Calculated properties

We ran HSE on monoclinic TlMg2OsO6 (space group C2) and found that its energy relative to competing phases is 23 meV per atom.